With DFT-r2SCAN, we obtain for Ge3Sb2S3Te3 [Cm, no. 8] a shortest distance from Te to its first shell of neighbours of 2.723 Å and a longest distance from Te to its first shell of neighbours of 3.369 Å.

Calculations on K5SnAs3 [P21/c, no. 14] ((001) plane strained biaxially by +1%, remaining dimensions unchanged) with DFT (LDA) yield a computed band gap of 0.52 eV.

Calculations on MgHf2O5 [Cmcm, no. 63] (external pressure of 7.5 GPa) with DFT-PBEsol yield a computed smallest direct gap of 4.957 eV.

With PET-OMAD-S (machine-learned potential), we obtain for ScInAlN3 [P3m1] (P3m1 order with 17% unlike pairs) a volume of 10.7 Å³ per atom.

Calculations on CdZnSc4O8 [F-43m, no. 216] (under +3% shear between [110] and [001]) with DFT-PBEsol yield a hole mass (harmonic mean over directions) of 0.956 m_e, an energy relative to the unstrained cell of 2.743 meV/atom and a shear stress of 2.376 GPa.

With MACE-MPA-0 (machine-learned potential), we obtain for Sc2AgSn [F-43m] (remark: without LO-TO splitting) a highest zone-center phonon of 161 cm⁻¹.

Calculations on CaPbZr2O6 [P4mm, no. 99] with SevenNet-l3i5 (machine-learned potential) yield a volume of 15.0 Å³ per atom.

Calculations on wurtzite SnC [P63mc] (+1.5% biaxial strain in the (0001) plane) with DFT-PBEsol yield a volume of 16.4 Å³ per atom.

Calculations on AuGaF4 [Cmmm, no. 65] with r2SCAN+D3(BJ)-ATM yield an electron effective mass of 0.63 electron masses.

With DFT-PBE, we obtain for a sheet of NbSeS a mean distance to the nearest neighbour of 2.526 Å, a height between the outermost atoms of 3.232 Å, a lattice constant a of 3.413 Å and a mean distance from the Nb site to its 6 nearest neighbours of 2.550 Å.

With DFT-PBE, we obtain for WS3 [P6/mmm] a bulk modulus of 72 GPa.

Calculations on SrMnV3O10 [P-1] with PBE+U yield a formation energy of -2.39 eV per atom.